DFT results

DFT-PBEsol run on TaC (No. 194), neutral tantalum interstitial (Ta(i)), 32-site supercell finished: mean density of states in a window of roughly ±0.4 eV centred on EF = 0.379 states/eV per atom
DFT-PBEsol run on TaSiC2 (No. 156), (11-20) surface, 4.8-Å-thick slab finished: vacuum work function = 4.33 eV